Formula	Space group	System	Functional	Result	lab value
Mg6ZnInGa	P-62c	-	MS2	density of states within about 0.4 eV of the Fermi level 0.388 states/eV per atom	-
Mg5Y	R32	-	HSE06 hybrid DFT	computed band gap 0.00 eV	-
geikielite (MgTiO3)	R-3	-	GW (G0W0 from r2SCAN)	computed widest gap near the Fermi level 5.771 eV; computed gap between filled and empty levels 5.771 eV	band gap = 3.7 eV (geikielite)
Cr3HfTi2N6	P3m1	Ni substituting for Cr (site 1 of 3), 1 in 12	r2SCAN meta-GGA	density of states within about 0.4 eV of the Fermi level 0.272 states/eV per atom; largest spin moment on one atom 2.540 μB	-
MgPtPd4	Cmmm	(010) surface, 11.6 Å film	HSE06 hybrid DFT	work function 4.94 eV	-
ordered Cd0.75Hg0.25Se0.75S0.25	#38	-	Stillinger-Weber (force field)	volume 27.0 Å³/atom	-
SnPt3SSe7	P3m1	neutral Se vacancy (site 4 of 7), 36-atom cell	rVV10	density of states within about 0.4 eV of the Fermi level 0.279 states/eV per atom	-
Ge2SeTe	-	sheet, under +0.75% of biaxial strain in its plane	HSE06 hybrid DFT	ionization potential 4.45 eV	-